First-principles data

Compound	Space group	System	Theory	Electron effective mass [m_e]
PbSbAsO6	P312	-	r²SCAN	0.38
InGa6N7 (indium gallium nitride)	R3m	-1.5% [1-100] uniaxial strain, lateral dimensions fixed	PBEsol	0.13
LiZn2AlO4 (lithium zinc aluminum oxide)	I-42m	-	OFR2	0.32
InHgGaF6 (indium mercury gallium fluoride)	P312	-	r²SCAN	0.57
As2SO2	C2	(001)-plane biaxial strain: +4.5%	r²SCAN+D3(BJ)	0.88
kesterite Cu2ZnGeS4	-	-	r²SCAN+D3(BJ)	0.19
C6H2F4O2	P21/c	-	r²SCAN+D3(BJ)	0.62
Mg2CuInS4 (magnesium copper indium sulfide)	I-42m	-	r²SCAN	0.23